Calculated properties

adsorbate-free α-Al2O3(0001), ordered monolayer of the sulfonic acid C8H18O3S (R-SO3H → RSO3* + H*, R = octyl, H* on a surface anion), areal density 5.11 nm⁻², 1-molecule supercell
functional: optB88-vdW on rev-vdW-DF2 geometries
remark: this kind of calculation missed its lab check; such changes were mostly too negative
Φ_coated − Φ_uncoated (step in E_vac at zero band bending): -2.10 eV

clean Cu(100) single-crystal surface, ordered monolayer of the phosphonic acid C18H39O3P (R-PO(OH)2 → RPO3* + H2, R = octadecyl), areal density 3.94 nm⁻², 1-molecule supercell
functional: rev-vdW-DF2
remark: this kind of calculation missed its lab check; such changes were mostly too negative
Φ_coated − Φ_uncoated: -0.07 eV

bare TiN(100), ordered monolayer of the carboxylic acid C11H5F17O2 (R-COOH → RCOO* + ½ H2, R = 1H,1H,2H,2H-perfluorodecyl), 3.2 molecules per nm², 2 per cell
functional: r²SCAN+rVV10 on rev-vdW-DF2 geometries
remark: this kind of calculation missed its lab check; such changes were mostly too negative
Φ_coated − Φ_uncoated: 2.15 eV

bare (-111) surface of the monoclinic polymorph of HfO2, ordered monolayer of the thiol C10H5F17S (R-SH → RS* + H*, R = 1H,1H,2H,2H-perfluorodecyl, H* on a surface anion), areal density 3.44 nm⁻², 3-molecule supercell
functional: BEEF-vdW on rev-vdW-DF2 geometries
remark: this kind of calculation missed its lab check; such changes were mostly too negative; protons moved, so the layer isn't quite the equation's product
Φ_coated − Φ_uncoated (step in E_vac at zero band bending): 0.15 eV